First-principles data

crystal; space group; functional; V/N [Å³ per atom]
tetragonal potassium uranium sulfide (K4US5); I4; r2SCAN+rVV10; 28
triclinic AgClF2; P-1; r2SCAN+rVV10; 20
monoclinic rubidium promethium actinium selenide (Rb3PmAc2Se6); C2/m; r2SCAN+rVV10; 34
monoclinic francium plutonium oxide (Fr5PuO6); C2/m; r2SCAN+U; 25
Ta2NbCo9; R-3m; DFT (r2SCAN); 12
tetragonal Ta-Re-Ru compound Ta3ReRu; P4/mmm; DFT (r2SCAN); 16
K4TlY3O8; R-3m; DFT (r2SCAN); 16
orthorhombic magnesium chromium oxide (MgCrO3); Pnma; r2SCAN+U; 9